Computed values

- a-Si3N4 surface at coverages of 4.3 nm⁻² for NH2 and 4.3 nm⁻² for NH, surface Si atom (bonded to 3 N, and to N of the adsorbate; 1.3 Å below the adsorbate-free surface's top heavy atom) beside intact adsorbed Hf(NMe2)4, coverage 0.86 per nm²: r²SCAN+rVV10 (remark: one small patch, and a learned potential made the glass; the surface is metastable, as it has a lower form; a bond of the surface opens) minimum bond distance r_min(Si–N) 1.70 Å, max. Si-N bond distance 1.76 Å, bond length between surface Si and adsorbate N 1.83 Å
- bare RuAl (110) substrate, Si atom (in C4H12N2Si; bonded to 2 N, and to 2 Ru and Al of the surface) of reacted SiH2(NMe2)2 (split into C4H12N2Si (on Al and Ru) and 2 × H (on Ru)), coverage 1.00 per nm²: r²SCAN+rVV10 (remark: other products may be lower) minimum bond distance r_min(Si–N) 1.73 Å, max. Si-N bond distance 1.83 Å, adsorbate–substrate bond distance d(Si–Ru) 2.35 Å, adsorbate–substrate bond distance d(Si–Al) 2.62 Å, vertical distance above the highest heavy atom of the adsorbate-free surface 1.9 Å
- bare CoSi2(111) slab whose topmost trilayer is Si–Co–Si, Si atom (bonded to 2 N and 2 C) of intact adsorbed SiMe2(NMe2)2, coverage 0.91 per nm²: r²SCAN+rVV10 minimum bond distance r_min(Si–N) 1.83 Å, max. Si-N bond distance 1.84 Å, minimum bond distance r_min(Si–C) 1.86 Å, max. Si-C bond distance 1.87 Å, vertical distance above the highest heavy atom of the adsorbate-free surface 2.9 Å
- amorphous Si2N2O with 1.7 NH2, 3.4 OH and 3.4 NH per nm², surface Si atom (bonded to 4 N; 3.4 Å below the surface's top heavy atom): r²SCAN+rVV10 (remark: one small patch, and a learned potential made the glass; the surface is metastable, as it has a lower form) minimum bond distance r_min(Si–N) 1.72 Å, max. Si-N bond distance 1.84 Å